low quartz (silicon(IV) oxide), hafnium-hafnium pair (Hf_Si–Hf_Si), in its lowest form at each charge by DD-r2SCAN (remark: the pair may not be bound; depends on the cell's size; not checked against measurements) => pressure coefficient of the (+1/0) transition level relative to the valence band maximum 137 meV/GPa, pressure coefficient of EC − ε(+1/0) -8 meV/GPa